Simulation summary

[PBEsol ΔSCF on r²SCAN+rVV10 geometries] amorphous SiO2 bearing 4.1 silicon-bound CH3 groups per square nanometer, C atom (bonded to 3 H and C; C-C 1.50 Å) of intact adsorbed AlMe2(OiPr), coverage 0.69 per nm² (remark: not checked against measurements; one small patch, and a learned potential made the glass): C 1s core-level shift with respect to C bound to 3 H and one C in gas-phase dimethylaluminum isopropoxide (DMAI) = -0.97 eV
[r²SCAN ΔSCF] beta-silicon nitride [P6_3/m], C_Si–Al_Si center, charge -1, atom: C with 4 N at 1.45 to 1.58 Å, part of the defect (remark: such values missed their lab check): C 1s core-level binding energy shift relative to substitutional C on the Si site in charge state 0 = -0.67 eV, initial-state term of ΔE_B(C 1s) (reference: C on the Si site, defect charge 0) = -0.69 eV, C 1s XPS shift due to final-state effects (referenced to carbon substituting for silicon in the 0 charge state) = 0.02 eV
[r²SCAN ΔSCF on r²SCAN+rVV10 geometries] aminated (001)-oriented monoclinic HfO2 with surface densities of 3.8 nm⁻² for bridging NH2 and 3.8 nm⁻² for bridging OH, C atom (in C6H18HfN3; bonded to 3 H and N; one of 6 alike) of the adsorbed product of the step N-H* + Hf(NMe2)4 → N-Hf(NMe2)3* + HNMe2, coverage 0.95 per nm² (remark: not checked against measurements; the surface is metastable, as it has a lower form; the product may have lower forms): C 1s core-level shift with respect to C bound to 3 H and N in gas-phase Hf(NMe2)4 = -1.23 eV, C 1s core-level shift in the initial-state approximation, referenced to C bonded to 3 H and N in gas-phase Hf[N(CH3)2]4 = -0.08 eV, core-hole screening contribution to the C 1s core-level shift with respect to C bound to 3 H and N in gas-phase TDMAH = -1.15 eV
[r²SCAN ΔSCF on r²SCAN+rVV10 geometries] clean Ru(0001) surface, C atom (bonded to 3 H and Si; one of 3 alike) of intact adsorbed SiMe3(OH), coverage 0.99 per nm² (remark: not checked against measurements): core-level C 1s binding-energy shift (relative to C bonded to 3 H and Si in gaseous SiMe3(OH), after adding the adsorbate-free surface's work function) = -0.75 eV, initial-state part of the C 1s shift (relative to C bonded to 3 H and Si in gaseous SiMe3(OH), after adding the adsorbate-free surface's work function) = 1.31 eV, final-state (screening) part of the C 1s shift (relative to C bonded to 3 H and Si in gaseous SiMe3(OH), after adding the adsorbate-free surface's work function) = -2.06 eV
[RPBE ΔSCF on r²SCAN+rVV10 geometries] clean Mo(110) surface, C atom (in C5H4; bonded to 2 C, and to 2 Mo of the surface) of the adsorbed product of the step C5H5* → C5H4* + H* (earlier: Cp is adsorbed alone), coverage 0.89 per nm² (remark: not checked against measurements; the product may have lower forms): core-level C 1s binding-energy shift (relative to C bonded to H and 2 C in gaseous CpH, 1.35 and 1.46 Å from its heavy neighbours, after adding the adsorbate-free surface's work function) = -1.90 eV
[r²SCAN ΔSCF on r²SCAN+rVV10 geometries] clean Ir(111) surface, C atom (bonded to H and 2 C, and to Ir of the surface; one of 2 alike) of intact adsorbed MgCp2, coverage 0.98 per nm² (remark: not checked against measurements; partly dissociated, with a bond stretched by over 18%): core-level C 1s binding-energy shift (relative to C bonded to H, 2 C and Mg in gaseous MgCp2, after adding the adsorbate-free surface's work function) = -0.47 eV, initial-state part of the C 1s shift (relative to C bonded to H, 2 C and Mg in gaseous MgCp2, after adding the adsorbate-free surface's work function) = 2.04 eV, final-state (screening) part of the C 1s shift (relative to C bonded to H, 2 C and Mg in gaseous MgCp2, after adding the adsorbate-free surface's work function) = -2.51 eV